Computed values

formula, space group, method, result
nickel silicide (Ni5Si), "Pmmn, No. 59", MACE-MPA-0 (machine-learned potential), Voigt–Reuss–Hill shear modulus 72.01 GPa; polycrystalline Young's modulus (Hill) 193.4 GPa; isotropic Poisson ratio (VRH) 0.343; isotropic aggregate VP 6.047 km/s; aggregate shear-wave velocity VS 2.955 km/s; θD^el 447.2 K
Zr-Au-Cu compound ZrAuCu, "P-6m2, No. 187", EAM (force field), Voigt–Reuss–Hill shear modulus 24.92 GPa; polycrystalline Young's modulus (Hill) 69.91 GPa; c11 151.8 GPa; c12 108.0 GPa; c13 89.68 GPa; c33 204.4 GPa
Hf3ZrCo2, Pmc21, PET-OMat-S (machine-learned potential), Voigt–Reuss–Hill shear modulus 43.29 GPa; polycrystalline Young's modulus (Hill) 116.7 GPa; isotropic Poisson ratio (VRH) 0.347; isotropic aggregate VP 4.057 km/s; aggregate shear-wave velocity VS 1.962 km/s; θD^el 249.0 K
Sr-Li-Mg-Pd compound Sr6LiMgPd6, "C2/m, No. 12", PET-MAD-S 1.6 (machine-learned potential), Voigt–Reuss–Hill shear modulus 19.76 GPa; polycrystalline Young's modulus (Hill) 51.95 GPa; frequency of the highest optical mode at Γ in the computed cell 352.4 1/cm; mixing energy relative to Sr3MgPd3 and Sr3LiPd3 in the Cmcm structure 0.549 meV/atom; isotropic Poisson ratio (VRH) 0.315; isotropic aggregate VP 3.637 km/s